{"formula": "exchange reaction CrO2Cl2(g) + Zn(C2H5)2(g) → CrO2(C2H5)Cl(g) + Zn(C2H5)Cl(g)", "xc": "ωB97X-D3(BJ)", "remark": "a species has a lower, rearranged form", "length of the newly formed Cr–C bond in the first product [Å]": 1.97, "MBO(Cr–C) for the new bond in the first product": 1.01, "Hirshfeld charge q(Cr) in the first product [e]": 0.69}
{"formula": "gaseous Cr(CO)6", "xc": "PBE0-D3(BJ)", "d_Cr-C (central atom-ligand bond) [Å]": 1.891, "partial charge on the central Cr from IAO population analysis [e]": 0.31, "q(Cr) of the central atom from Bader analysis [e]": 1.17}
{"formula": "gaseous Cr(CO)4⁺", "case": "sextet, cation of: tetracarbonylchromium", "xc": "ωB97X-D3(BJ)", "remark": "a ground state's spin is unsure", "distance between the central Cr atom and a coordinating C atom [Å]": 2.180, "narrowest C–Cr–C angle [°]": 109, "widest C–Cr–C angle [°]": 110}